| Crystal | System | Theory | Remark | Log10 of the rate constant of molecular desorption in s⁻¹ (150 °C) |
|---|---|---|---|---|
| a-SiO2 with a surface OH coverage of 4.1 per nm² | bis(1-dimethylamino-2-propoxo)nickel adsorbed on a full inhibitor layer of (dimethylamino)trimethylsilane (bound by SiMe3(NMe2) + H* → SiC3H9* + C2H7N; 2.8 per nm²), 1.45 nm² cell | transition-state theory on ωB97M-V//r²SCAN+rVV10 | not checked against measurements; crowded by its periodic images; one patch of a glass that a learned potential made; the slab has a lower form; with estimated vibrations | 12.0 |
| clean TiN (100) facet | H2 adsorbed on a full inhibitor layer of iodoethane (bound by EtI → C2H5* + I*; 1.7 per nm²), 1.78 nm² cell | transition-state theory on r²SCAN+rVV10 | this method missed its lab check on layers' densities and losses | 12.6 |